Computed values

bare (100)-oriented copper surface, ordered monolayer of the alkyne C20H38 (R-C≡CH → RCC* + ½ H2, R = octadecyl), surface density 3.94 molecules per nm², 1 in each cell by r²SCAN+rVV10 on rev-vdW-DF2 geometries (remark: not checked against measurements) → reaction energy per molecule relative to the uncoated surface and gas-phase molecules (negative = favorable) -2.92 eV, WF of the uncoated surface 4.66 eV
clean alpha-Al2O3 (0001), ordered monolayer of the carboxylic acid C5H10O2 (R-COOH → RCOO* + H*, R = butyl, H* on a surface anion), surface density 3.41 molecules per nm², 2 in each cell by optB88-vdW on rev-vdW-DF2 geometries (remark: not checked against measurements; a surface atom has sunk, which raises the work function, and another form may be as low) → reaction energy per molecule relative to the uncoated surface and gas-phase molecules (negative = favorable) -2.73 eV
clean (100) facet of TiN, ordered monolayer of the carboxylic acid C9H18O2 (R-COOH → RCOO* + ½ H2, R = octyl), surface density 3.2 molecules per nm², 2 in each cell by optB88-vdW on rev-vdW-DF2 geometries (remark: not checked against measurements) → reaction energy per molecule relative to the uncoated surface and gas-phase molecules (negative = favorable) -3.16 eV
clean (111) facet of Cu2O, ordered monolayer of the alcohol C10H5F17O (R-OH → RO* + H*, R = 1H,1H,2H,2H-perfluorodecyl, H* on a surface anion), surface density 1.61 molecules per nm², 1 in each cell by BEEF-vdW on rev-vdW-DF2 geometries (remark: not checked against measurements; a non-stoichiometric surface may be more stable; protons moved, so the layer isn't quite the equation's product; includes a rearrangement of the surface; the reference surface relaxed to a lower form) → reaction energy per molecule relative to the uncoated surface and gas-phase molecules (negative = favorable) -1.61 eV
bare m-ZrO2(-111) surface, ordered monolayer of the thiol C2H6S (R-SH → RS* + H*, R = ethyl, H* on a surface anion), surface density 4.51 molecules per nm², 2 in each cell by optB88-vdW on rev-vdW-DF2 geometries (remark: not checked against measurements; protons moved, so the layer isn't quite the equation's product) → reaction energy per molecule relative to the uncoated surface and gas-phase molecules (negative = favorable) -1.31 eV
bare (110)-oriented tungsten surface, ordered monolayer of the phosphonic acid C4H11O3P (R-PO(OH)2 → RPO3H* + ½ H2, R = butyl), surface density 4.72 molecules per nm², 1 in each cell by r²SCAN+rVV10 on rev-vdW-DF2 geometries (remark: not checked against measurements) → reaction energy per molecule relative to the uncoated surface and gas-phase molecules (negative = favorable) -3.33 eV, WF of the uncoated surface 5.02 eV
bare (110)-oriented molybdenum surface, ordered monolayer of the phosphonic acid C11H25O3P (R-PO(OH)2 → RPO3H* + ½ H2, R = undecyl), surface density 4.09 molecules per nm², 2 in each cell by BEEF-vdW on rev-vdW-DF2 geometries (remark: not checked against measurements) → reaction energy per molecule relative to the uncoated surface and gas-phase molecules (negative = favorable) -2.91 eV, WF of the uncoated surface 4.80 eV
α-SiO2(0001) (quartz) bearing 9.7 geminal Si-OH groups per nm², ordered monolayer of the aminosilane C16H37NSi (O-H* + R-SiMe2(NMe2) → O-SiMe2R* + HNMe2, R = dodecyl), surface density 1.95 molecules per nm², 2 in each cell by r²SCAN+rVV10 on rev-vdW-DF2 geometries (remark: not checked against measurements) → reaction energy per molecule relative to the uncoated surface and gas-phase molecules (negative = favorable) -1.37 eV
pristine (101) face of TiO2 in the anatase structure, ordered monolayer of the phosphonic acid C2H7O3P (R-PO(OH)2 → RPO3H* + H*, R = ethyl, H* on a surface anion), surface density 2.58 molecules per nm², 1 in each cell by rev-vdW-DF2 (remark: not checked against measurements) → reaction energy per molecule relative to the uncoated surface and gas-phase molecules (negative = favorable) -2.32 eV, SAM formation energy per area vs the unfunctionalized surface and gas-phase precursor (favorable when negative) -6.0 eV/nm²
bare m-HfO2(001) surface, ordered monolayer of the amine C10H6F17N (R-NH2 → RNH2*, R = 1H,1H,2H,2H-perfluorodecyl), surface density 3.79 molecules per nm², 1 in each cell by BEEF-vdW on rev-vdW-DF2 geometries (remark: not checked against measurements) → reaction energy per molecule relative to the uncoated surface and gas-phase molecules (negative = favorable) -1.99 eV
bare Co(0001), ordered monolayer of the phosphonic acid C11H23O3P (R-PO(OH)2 → RPO3H* + ½ H2, R = undec-10-enyl), 4.76 molecules per nm², 1 per cell by r²SCAN+rVV10 on rev-vdW-DF2 geometries (remark: not checked against measurements) → reaction energy per molecule relative to the uncoated surface and gas-phase molecules (negative = favorable) -2.66 eV, WF of the uncoated surface 5.12 eV